Computed values

RPBE + harmonic transition-state theory on rescaled r2SCAN geometries and vibrations gives F migration by the interstitial mechanism in MoSi2 (space group I4/mmm) (in the fastest direction, within the (001) plane, under 1 bar of F2, as if the solution stayed dilute and no compound formed) (remark: not checked against measurements) a log₁₀ of the permeability Φ (atoms m⁻¹ s⁻¹) at 100 °C of -25.0, a log₁₀ of the permeability Φ (atoms m⁻¹ s⁻¹) at 400 °C of -5.7 and a log₁₀ of the permeability Φ (atoms m⁻¹ s⁻¹) at 800 °C of 3.3.
DFT-LDA gives tetragonal (P42/nmc) ZrO2 with Si on 3.12% of the cation sites and Sn on 3.12% of the cation sites (stress-free, one quasi-random Zr30SiSnO64 cell) (remark: not checked against measurements) a direction-averaged optical permittivity of 5.52.
LAK ΔSCF on r2SCAN geometries predicts that an In atom (with a share of the trapped electrons; neighbours O at 2.14, 2.26, 2.28, 2.34 and 2.39 Å; nearest metal In at 2.86 Å; 2.01 Å from the defect) at an O vacancy holding one H (charge -1; as H on metal; the missing O was bonded to 3 In and 1 Zn; nearest metals In at 2.0 Å, In at 2.0 Å, Zn at 2.3 Å, In at 2.5 Å and In at 3.7 Å) in amorphous In-Ga-Zn oxide (In:Ga:Zn = 5:1:3) (remark: not checked against measurements; a learned potential made the glass; it may ionize in a larger cell; metals trap two of the electrons, and in HSE06 such forms are almost never as stable as charge +1; without the cell's charged background, about 0.2 eV higher per unit of positive charge) has an In 3d chemical shift in binding energy, referenced to the average of all In sites in the defect-free film of -0.51 eV.
RPBE//rev-vdW-DF2 predicts that the elementary step SiI<sub>4</sub>* → SiI<sub>3</sub>* + I* at the Si/Ti-terminated (0001) surface of Ti<sub>5</sub>Si<sub>3</sub> (remark: not checked against measurements; the program warned about an electronic state) has an energy change of the surface reaction, each species adsorbed on its own of -3.02 eV.
RPBE at r2SCAN's lattice gives N on O's site next to Si on Hf's site in HfZrO4 (space group Pc) (polar orthorhombic phase, Hf and Zr in alternate (001) planes, charge +2, at a 4-fold site of O, C1 symmetry, local vibrational mode: the 2nd highest of 4) (remark: its lab check passed, but had no case like this) a harmonic wavenumber ν̃ of 894 cm-1.
HSE06 hybrid DFT gives F on N's site with added H near the interface of Si3N4 on the polar faces of GaN (3.2 Å into the GaN from interface 1, the Ga face, (0001), of GaN against Si3N4) (remark: one site in one model; shallow levels aren't counted; its depth differs with its charge) an equilibrium trap charge state with the Fermi level at E<sub>v</sub> of GaN of 3 e and an equilibrium charge state with E<sub>F</sub> at the conduction band edge of GaN of 1 e.
r2SCAN meta-GGA gives a Zn atom (bonded to 3 O; to 4 O without the defect; 1.64 Å from the defect) at an O vacancy (charge 0; the missing O was bonded to 1 In, 1 Ga and 1 Zn; nearest metals Ga at 1.6 Å, Zn at 1.6 Å, In at 1.9 Å, Ga at 3.5 Å and Ga at 3.6 Å) in a-InGaZnO<sub>4</sub> obtained at a quenching rate of 3 K ps⁻¹ (remark: such values missed their lab check; a learned potential made the glass) a ⁶⁷Zn quadrupolar coupling constant C_Q of -10.4 MHz and an electric field gradient asymmetry parameter of 0.39.
r2SCAN+rVV10 predicts that the reaction Zr-O-H* + Ti(OMe)4 → Zr-O-Ti(OMe)3* + MeOH (next cycle's ligand exchange; following O-H* + ZrCl4 → O-ZrCl3* + HCl and then O-ZrCl3* + H2O → O-ZrCl2(OH)* + HCl and then O-ZrCl2(OH)* + H2O → O-ZrCl(OH)2* + HCl and then O-ZrCl(OH)2* + H2O → O-Zr(OH)3* + HCl; the grafted Zr is bonded to one O and one OH of the surface) on low-cristobalite SiO<sub>2</sub>(101) carrying 4.9 single (Q³) SiOH groups per 100 Å² (1.63 nm² cell) (remark: charges from the smooth valence density) has a transition-state Bader charge of the reacting hydrogen atom of 0.64 e and a transition-state Bader charge of the reacting titanium atom of 2.25 e.
harmonic transition-state theory on RPBE//rev-vdW-DF2 gives the bond-breaking step N<sub>2</sub>H<sub>4</sub>* → NH<sub>2</sub>NH* + hydrogen adatom on molybdenum (321) with a preadsorbed N(CH<sub>3</sub>)<sub>2</sub> density of 3.6 nm⁻² (1.11 nm² cell) a decadic logarithm of the forward rate coefficient in s⁻¹ at 200 °C of 8.3, a decadic logarithm of the forward rate coefficient in s⁻¹ at 300 °C of 9.2, a decadic logarithm of the forward rate coefficient in s⁻¹ at 400 °C of 9.7 and a 300 °C reverse rate constant per site at unit coverages, log10(k/s⁻¹) of -3.4.
rev-vdW-DF2//r2SCAN+rVV10 predicts that the reaction Ga* + F* + HBr(g) → GaBr* + HF(g) at a top Ga atom (originally bonded to 3 N and 3 F) on GaN(0001) with three F for every four top Ga atoms (1.40 nm² cell) (remark: not checked against measurements; the polar slab has an unscreened field) has a reaction energy of the ligand's uptake of -0.70 eV.
r2SCAN meta-GGA gives the 11 O atoms (those within 4 Å of the defect) at an O vacancy holding one H (charge +1; as H on metal; the missing O was bonded to 1 In, 1 Ga and 2 Zn; nearest metals Ga at 1.8 Å, Zn at 2.0 Å, In at 2.5 Å, Zn at 2.6 Å and Ga at 3.2 Å) in amorphous In-Ga-Zn oxide (In:Ga:Zn = 1:1:4) (remark: not checked against measurements; a learned potential made the glass; without the cell's charged background, about 0.2 eV higher per unit of positive charge) an average O 1s XPS binding-energy shift (initial-state approximation, referenced to the same atoms without the defect) of 0.16 eV.
r2SCAN ΔSCF on r2SCAN+rVV10 geometries predicts that an F atom (bonded to B; one of 3 alike) of intact adsorbed BF3 on Si(100)-(2×1) with one NH<sub>2</sub> and one H coadsorbed on each dimer in a non-alternating arrangement along the row (coverage 0.85 per nm²) (remark: not checked against measurements) has a F 1s binding energy shift relative to F bonded to B in gas-phase BF<sub>3</sub> of -4.73 eV, a ΔBE_initial(F 1s) vs. F bonded to B in BF<sub>3</sub>(g) of -2.20 eV and an electronic relaxation part of the fluorine 1s XPS shift, referenced to F attached to B in BF<sub>3</sub> vapour of -2.53 eV.